When a wurtzite-phase Al0.67Sc0.33N (0001) layer between two grounded N-terminated TiN (111) contacts (single-domain film of 8 cation layers, zigzag-chain ordering of the minority cation, abrupt interfaces, rocksalt TiN coherently strained to the film) is calculated with TASK on r2SCAN+rVV10 geometries (remark: the same calculation in r2SCAN+rVV10 missed its lab check; the electrode is strained by up to 5.6%; includes any change in the interface's bonding), the switching-induced shift of the electron injection barrier (P away from minus toward the electrode) is -0.08 eV.
We ran B2GP-PLYP-D3(BJ)//ωB97X-D3(BJ) on the gas-phase dissociation ZrCl2(OH) → ZrCl(OH) + Cl (remark: not checked against measurements; a ground state's spin is unsure) and found that its dissociation energy at 0 K is 5.38 eV.
We ran PBE0-D3(BJ)//ωB97X-D3(BJ) on F-atom loss on electron ionization of gaseous CH2F2 (products: CH2F⁺ + F + 2 e⁻) and found that its thermochemical threshold at 0 K is 14.13 eV.
When a Ga atom (neighbours O at 1.88, 1.89, 1.94 and 2.30 Å; H at 1.66 Å; nearest metal Zn at 2.96 Å; 1.66 Å from the defect) at an O vacancy holding one H (charge 0; as H on metal; the missing O was bonded to 2 Ga and 1 Zn; nearest metals Zn at 1.9 Å, Ga at 2.0 Å, Ga at 2.0 Å, Zn at 2.5 Å and Ga at 3.3 Å) in amorphous Ga-Zn-O with Ga:Zn = 1:2 is calculated with HSE06 on r2SCAN geometries (remark: a learned potential made the glass; it may ionize in a larger cell; this form is never the stable one in HSE06), the s-orbital spin population in the atom's PAW sphere is 0.022 electrons, the p-electron spin moment of the atom within its PAW sphere is 0.019 electrons and the d component of the site-projected spin magnetisation (PAW sphere) is 0.002 electrons.
When the (111) facet of NiSi, Ni/Si-terminated, with adsorbed SiCl (supercell area of 1.16 nm²) is calculated with rev-vdW-DF2 (remark: not checked against measurements), the integral formation energy per adsorbate at 0.9 nm⁻² coverage, vs. SiH4(g), HCl(g) and H2(g) is -1.88 eV, the integral formation energy per adsorbate at 3.5 nm⁻² coverage, vs. SiH4(g), HCl(g) and H2(g) is -1.63 eV, the integral formation energy per adsorbate at 6.9 nm⁻² coverage, vs. SiH4(g), HCl(g) and H2(g) is -1.35 eV, the integral formation energy per adsorbate at 8.6 nm⁻² coverage, vs. SiH4(g), HCl(g) and H2(g) is -1.25 eV and the integral formation energy per adsorbate at 9.5 nm⁻² coverage, vs. SiH4(g), HCl(g) and H2(g) is -1.13 eV.
We ran r2SCAN+rVV10 on a surface Hf atom (bonded to 6 O, and to O of the adsorbate; 3.3 Å below the adsorbate-free surface's top heavy atom; one of 2 alike) beside intact adsorbed hexafluoroacetylacetone (enol) on amorphous HfO2 with 6.7 OH per nm² (coverage 0.84 per nm²) (remark: one small patch, and a learned potential made the glass; at best metastable, as a reacted form is lower; a bond of the surface opens) and found that its minimum bond distance r_min(Hf–O) is 1.97 Å, its largest bond length d(Hf–O) is 2.30 Å and its substrate–adsorbate bond distance d(Hf–O) is 2.39 Å.
When the gas-phase dissociative ionization e⁻ + mmp → Me2CO⁺ + CH2OMe + 2 e⁻ (parent molecule: 1-methoxy-2-methyl-2-propoxyl radical) is calculated with ωB97M-V//ωB97X-D3(BJ) (remark: not checked against measurements), the thermochemical threshold at 0 K is 9.51 eV.
We ran r2SCAN+rVV10 on r2SCAN geometries on interstitial Al in amorphous GeO2 (q = +2, midgap Fermi level, mean over the most stable site in each supercell) (remark: not checked against measurements; a learned potential made the glass) and found that its incorporation energy with respect to bulk Al is -2.93 eV and its E_sol vs. isolated Al atom is -6.67 eV.
When gaseous BMe(OH2) (name: aqua(methyl)boron) is calculated with ωB97M-V//ωB97X-D3(BJ), the multiplicity of the electronic ground state is 1.
We ran r²SCAN on the point defect As_In in bixbyite In2O3 [Ia-3, #206] (charge state +2, at the In site with 6 O neighbors at 2.18 Å) (remark: such values missed their lab check) and found that its initial-state contribution to the O 1s XPS binding-energy shift from the pristine crystal, averaged over 6 atoms 1.9 Å from the defect centre is 1.27 eV.
We ran r²SCAN on the point defect Si_Ti in anatase (TiO2) (remark: this charge state isn't settled) and found that its Si local moment for q = +3 (PAW sphere) is -0.01 μ_B.
When hexafluorobutadiene adsorbed on hydroxylated rutile SnO2(110), with 4.7 terminal OH and 4.7 bridging OH per nm² (undissociated, 0.78 molecules/nm²) is calculated with rev-vdW-DF2//r2SCAN+rVV10 (remark: not checked against measurements; electrons probably enter the slab's conduction band, so it's sensitive to the cell and method; a lower structure may have been missed; depends on the slab's thickness; a bond of the surface opens), the E_ads (negative for stable adsorption) is -1.11 eV.